Computed values

crystal, system, functional, remark, ⁶⁷Zn quadrupole coupling constant (C_Q) [MHz]
a-InGaZnO4 at a low density of 5.24 g/cm³, "Zn atom (bonded to 4 O; 2.98 Å from the defect) at an O vacancy holding one H (charge +1; as H on metal; the missing O was bonded to 1 Ga and 2 Zn; nearest metals Ga at 1.9 Å, Zn at 2.1 Å, Zn at 2.2 Å, Zn at 3.0 Å and Ga at 3.0 Å)", LAK on r²SCAN geometries, such values missed their lab check; a learned potential made the glass; includes a lasting rearrangement of the glass, -14.2